Within r2SCAN, CoMn2Ge (space group P4/nmm, No. 129) (elements: metals) is found to have an energy cost of the most favourable interchange of two atoms of different species of 0.66 eV.
Within r2SCAN, ThCu2RaS4 (space group C2/m, No. 12) (elements: metals) is found to have an energy cost of the most favourable interchange of two atoms of different species of 3.13 eV.
FeNi6Si (space group Fm-3m) (elements: metals) was studied in r2SCAN, where its energy cost of the most favourable interchange of two atoms of different species equals -0.25 eV.
CuSbS3 (space group R-3) was studied in r2SCAN+rVV10, where its energy cost of the most favourable interchange of two atoms of different species equals 1.72 eV.
Y3Si2 (space group R-3, No. 148) (elements: metals) was studied in r2SCAN (remark: another defect is cheaper), where its energy cost of the most favourable interchange of two atoms of different species equals 4.23 eV.
Within r2SCAN, Zr3Ta3N (space group Fd-3m) is found to have an energy cost of the most favourable interchange of two atoms of different species of 1.09 eV.
Within r2SCAN+rVV10, CsBiTe2 (space group R-3m) (elements: metals) is found to have an energy cost of the most favourable interchange of two atoms of different species of 2.19 eV.
Sc3CsTe5 (space group C2/m, No. 12) (elements: metals) was studied in r2SCAN+rVV10, where its energy cost of the most favourable interchange of two atoms of different species equals 3.61 eV.
Within r2SCAN, Ta2MgN3 (space group P63/mcm, No. 193) is found to have an energy cost of the most favourable interchange of two atoms of different species of 0.91 eV.
Re2Zn5N8 (space group I-4m2, No. 119) (elements: metals) was studied in r2SCAN, where its energy cost of the most favourable interchange of two atoms of different species equals 4.92 eV.
Al5Mn6Ti (space group Immm, No. 71) was studied in r2SCAN, where its energy cost of the most favourable interchange of two atoms of different species equals -0.03 eV.
L12 PtNi3 (elements: metals) was studied in r2SCAN, where its energy cost of the most favourable interchange of two atoms of different species equals 0.29 eV.
wurtzite InSb was studied in r2SCAN+rVV10, where its energy cost of the most favourable interchange of two atoms of different species equals 1.79 eV.
IrKTe2 (space group R-3m, No. 166) (elements: metals) was studied in r2SCAN+rVV10, where its energy cost of the most favourable interchange of two atoms of different species equals 3.49 eV.
hexagonal Mn3Ge (space group P63/mmc) was studied in r2SCAN, where its energy cost of the most favourable interchange of two atoms of different species equals 1.20 eV.
Within r2SCAN, ScNiAs (space group P63/mmc) is found to have an energy cost of the most favourable interchange of two atoms of different species of 3.10 eV.
PmAl3 (space group R-3m) (elements: metals) was studied in r2SCAN, where its energy cost of the most favourable interchange of two atoms of different species equals 3.24 eV.
MnIrSi (space group Pnma) (elements: metals) was studied in r2SCAN, where its energy cost of the most favourable interchange of two atoms of different species equals 1.72 eV.
Within r2SCAN, PtGeSe (space group P213, No. 198) (elements: metals) is found to have an energy cost of the most favourable interchange of two atoms of different species of 4.21 eV.
Within r2SCAN+rVV10, CsAgHfSe2S (space group Pnma) (remark: another defect is cheaper) is found to have an energy cost of the most favourable interchange of two atoms of different species of 1.66 eV.
CdTl2O2 (space group R-3m, No. 166) (elements: metals) was studied in r2SCAN, where its energy cost of the most favourable interchange of two atoms of different species equals 1.84 eV.
MoPt3 (space group C2/m) (elements: metals) was studied in r2SCAN, where its energy cost of the most favourable interchange of two atoms of different species equals 0.14 eV.
Ac2Sr29O32 (space group C2/m, No. 12) (elements: metals) was studied in r2SCAN, where its energy cost of the most favourable interchange of two atoms of different species equals -0.02 eV.
wolframite-type TaGaO4 (elements: metals) was studied in r2SCAN, where its energy cost of the most favourable interchange of two atoms of different species equals 1.00 eV.
Within r2SCAN, Al9Co2La (space group P6/mmm, No. 191) (elements: metals) (remark: another defect is cheaper) is found to have an energy cost of the most favourable interchange of two atoms of different species of 3.41 eV.
CoFeAs (space group P-62m, No. 189) (elements: metals) was studied in r2SCAN, where its energy cost of the most favourable interchange of two atoms of different species equals 0.40 eV.
NiLu2Si6 (space group Cmmm, No. 65) (elements: metals) was studied in r2SCAN, where its energy cost of the most favourable interchange of two atoms of different species equals 2.43 eV.
Within r2SCAN, CoScGe (space group I4/mmm, No. 139) (remark: another defect is cheaper) is found to have an energy cost of the most favourable interchange of two atoms of different species of 2.64 eV.
IrMg2Sr (space group Cmcm, No. 63) was studied in r2SCAN, where its energy cost of the most favourable interchange of two atoms of different species equals 1.37 eV.
Within r2SCAN, NbNaTe2 (space group P63/mmc, No. 194) (elements: metals) is found to have an energy cost of the most favourable interchange of two atoms of different species of 3.96 eV.
Within r2SCAN, TcGe2 (space group I4/mmm, No. 139) (elements: metals) is found to have an energy cost of the most favourable interchange of two atoms of different species of 1.81 eV.